Computed values

Crystal, System, Functional, Mo-N Wiberg bond order (bond to the leaving group), Intrinsic atomic orbital charge on the central Mo [e], Intrinsic atomic orbital charge on the leaving N [e], Mo-O Wiberg bond order (forming bond)
initial TS of Mo–N bond breaking in MoO₂(OH)–NHMoO₂OH (cluster model of oxidised MoN_x surface) by H₃PO₄ in aqueous solution, "3 further explicit waters, etchant at 1 mol/L, a path on which the metal first binds the new group; at this point: Mo-O forms", ωB97M-V/SMD//B3LYP-D4, 0.41, 1.88, -0.94, 0.04